Computed values

At the DFT-PBEsol level, SnRhHfLi (space group No. 216) shows a bulk modulus of 143 GPa.

According to PBEsol+DMFT, Pt9FeMo2 (space group No. 123) has a largest lasting moment of a d shell in the paramagnet of 2.865 μB and a largest instantaneous moment of a d shell of 2.990 μB.

At the LDA+U level, CuS2O7 (space group No. 2) (remark: doubtful) shows a hole mass (harmonic mean over directions) of 2.623 m_e.

According to DFT-r2SCAN, Zr3Pt2NiGe3 (space group P3m1) (+1% biaxial strain in the (11-20) plane) (remark: doubtful) has an electron effective mass of 1.17 electron masses.

At the DFT-PBEsol level, SnAg2PbS4 (space group No. 23) (started as I222 (form 1)) (remark: doubtful: the gap is so narrow that the bands may be crossed or inverted) shows a calculated smallest direct gap of 0.448 eV.

According to MACE-MPA-0 (machine-learned potential), Mo2VHfN2 (space group No. 38) has a formation energy of -0.69 eV per atom.

At the DFT-HSE06 level, hexagonal close-packed lutecium (-1.5% uniaxial strain along [11-20]) (remark: without LO-TO splitting) shows a highest zone-center phonon of 123 cm⁻¹.

According to PBEsol+D3(BJ), ZnBa3Se4 (space group No. 167) (remark: doubtful: it includes the strain energy of another functional's geometry) has a formation energy of -1.68 eV per atom.

At the DFT-PBEsol level, A15 Ta3Au (space group Pm-3n) (+2.4% uniaxial strain along [110], other dimensions held) shows a calculated band gap of 0.00 eV. In experiments on unstrained Ta3Au (A15, Pm-3n), the band gap is 0 eV (a metal, no gap).

At the r2SCAN-L level, Mg2Zn3S4Se (space group No. 119) (remark: doubtful: it includes the strain energy of another functional's geometry) shows a formation energy of -1.15 eV per atom.

According to BEEF-vdW, CrPt2Cu (space group P4/mmm) has a volume of 14.2 Å³ per atom.

According to BEEF-vdW, PbBa3S4 (space group No. 123) has a calculated band gap of 1.69 eV.

At the HISS level, Ni3Co4Pt (space group No. 25) (remark: doubtful: the cells may be in different spin or electronic states, so their differences needn't come from the stated change) shows a density of states within about 0.2 eV of the Fermi level of 0.274 states/eV per atom, a spin polarisation near the Fermi level of -23.18 % and a largest spin moment on one atom of 2.291 μB.

According to DFT-HSE06, SnGeSc4S8 (space group No. 160) (on the lattice of SnGeSc4Se8) has a mean distance to the nearest neighbour of 2.580 Å and a mean distance from the S site to its 4 nearest neighbours of 2.737 Å.

At the BEEF-vdW level, V7Ni (space group I4/mmm) shows a volume of 13.1 Å³ per atom.

At the PET-MAD-S 1.6 (machine-learned potential) level, ZrCu2BeS4 (space group No. 1) shows a formation energy of -1.05 eV per atom.

According to PET-MAD-S 1.6 (machine-learned potential), La6As2SbBi3 (space group C2/m) (-2% biaxial strain in the (010) plane) has a volume of 33.0 Å³ per atom.

At the r2SCAN+D3(BJ) level, C8H7Cl4N2O2 (space group No. 11) (at 3 GPa) shows a density of states within about 0.4 eV of the Fermi level of 0.040 states/eV per atom.

At the r2SCAN+SOC level, IrCuMo4WTa (space group No. 25) (+2% biaxial strain in the (010) plane) (remark: doubtful: the average over energy may be far from the value at the Fermi level itself, and can even change the other way) shows a density of states within about 0.2 eV of the Fermi level of 1.034 states/eV per atom.

According to HSE03, ordered Ba3Mg0.5Hg0.5 (space group No. 139) (remark: without LO-TO splitting) has a highest zone-center phonon of 146 cm⁻¹.

At the DFT-PBEsol level, MgHf2O5 (space group Cmcm) shows an electron effective mass of 0.48 electron masses.

According to DFT-r2SCAN, AuScCd (space group No. 189) has a density of 9.812 g/cm³, a mean distance to the nearest neighbour of 2.840 Å, a lattice constant a of 7.770 Å, a lattice constant c of 3.441 Å and a mean distance from the Cd site to its 12 nearest neighbours of 3.092 Å.

According to DFT-HSE06, Y2S3 (space group Fddd) (+2% biaxial strain in the (001) plane) has a calculated band gap of 2.76 eV. Experiment gives unstrained Y2S3 (monoclinic, P21/m) a band gap of 2.58 eV.

According to WC, MnCrV2 (space group No. 225) has a density of states within about 0.2 eV of the Fermi level of 0.640 states/eV per atom and a mean Fermi velocity of 4.444 10⁵ m/s.